Computed values

KLaNiN2 (Pmmn) by r2SCAN meta-GGA (remark: the magnetic order is undecided) -> largest atomic magnetic moment 0.17 μB, μ_0M_s 0.00 T, absolute value of the spin polarization at EF 0.00 %, energy of the lowest non-ferromagnetic order relative to the ferromagnetic state -2 meV per magnetic atom
In3CrO6 (R-3) by r²SCAN+U (remark: the magnetic order is undecided) -> largest atomic magnetic moment 2.48 μB, μ_0M_s 0.00 T, energy of the lowest non-ferromagnetic order relative to the ferromagnetic state -2 meV per magnetic atom
Nb2MnAl5 (P-4m2) by r2SCAN meta-GGA -> largest atomic magnetic moment 3.72 μB, μ_0M_s 0.00 T, absolute value of the spin polarization at EF 0.00 %, energy of the lowest non-ferromagnetic order relative to the ferromagnetic state -8 meV per magnetic atom
Li4Fe4GeAs3 (P4mm) by r2SCAN meta-GGA -> largest atomic magnetic moment 2.74 μB, μ_0M_s 0.00 T, absolute value of the spin polarization at EF 0.00 %, energy of the lowest non-ferromagnetic order relative to the ferromagnetic state -108 meV per magnetic atom
Ba3YN3 (P-3) by r2SCAN meta-GGA (remark: the magnetic order is undecided) -> largest atomic magnetic moment 0.24 μB, μ_0M_s 0.01 T, absolute value of the spin polarization at EF 33 %, energy of the lowest non-ferromagnetic order relative to the ferromagnetic state 0.0 meV per magnetic atom
CuRuO2 (P2_1/m) by r2SCAN meta-GGA -> largest atomic magnetic moment 0.63 μB, μ_0M_s 0.00 T, energy of the lowest non-ferromagnetic order relative to the ferromagnetic state -1 meV per magnetic atom